Calculations on a La-for-Sr substitution in orthorhombic SrMgSi (Pnma, no. 62) with HSE06 yield a transition level above valence band (+1/0) of 0.35 eV and a transition level below conduction band (+1/0) of 0.00 eV. With r2SCAN with HSE06 band edges, we obtain for a Li-for-Sr substitution in trigonal BaSr₂MgSi₂O₈ (P3̄m1, no. 164) (at the chemical potential limit most favorable to the defect) (remark: further charges may be stable) a formation energy with Fermi level in mid gap of -0.24 eV. With r²SCAN, we obtain for the (103) face of tetragonal niobium dioxide (I4₁/amd, no. 141) (top layer NbO, then O) an outer atoms move out from slab middle (O) of 0.37 Å and an outer atoms move out from slab middle (Nb) of -0.14 Å. With HSE06, we obtain for Al on Si's site next to Zr on Si's site in α-quartz SiO2 (P3221) (remark: the host may rearrange around Al_Si–Zr_Si(+1); shallow levels aren't counted) a highest stable charge of 1 e. With HSE06, we obtain for Brᵢ diffusion in cubic YAG (Ia3̄d, no. 230) (garnet, charge state +1) a migration barrier (in all three dimensions) of 1.05 eV. Calculations on the (100) surface of SmPdSn (Pnma) (ending in Sm over PdSn) with r²SCAN yield a tensile surface stress averaged over directions of 0.7 N/m. Calculations on cubic gadolinium monotelluride (Fm3̄m, no. 225) with r2SCAN+rVV10 yield a states at Fermi level with spin-orbit coupling of 0.62 per eV per atom. Calculations on a Se interstitial in tetragonal ordered CdSe₀.₅S₀.₅ (P4̄m2, no. 115) with r2SCAN+rVV10 with HSE06 band edges yield a transition level above valence band (+2/+1) of 0.21 eV, a transition level below conduction band (+2/+1) of 1.55 eV, a transition level above valence band (+1/0) of 0.50 eV and a transition level below conduction band (+1/0) of 1.26 eV. With r²SCAN, we obtain for the (010) face of orthorhombic ZrBi (Cmcm, no. 63) (top layer Bi, then 2 Bi) a work function of 4.33 eV. With r2SCAN+rVV10, we obtain for the (101̄1) face of rhombohedral Ba₃Al₃P₅ (R3̄c, no. 167) (top layer Al, then Al and P, from the bulk band edges) an electron affinity of 3.07 eV. Calculations on monoclinic TaNi₃ (P2₁/m, no. 11) with r²SCAN yield a nearest neighbours (Ni–Ni) of 2.51 Å and a nearest neighbours (Ta–Ni) of 2.54 Å. Calculations on the (102) face of X1-lanthanum oxyorthosilicate (top layer 2 O, then O) with r²SCAN yield a filled surface states above valence top of 0.56 eV, an empty surface states below conduction bottom of 0.14 eV and a tensile surface stress averaged over directions of 0.3 N/m.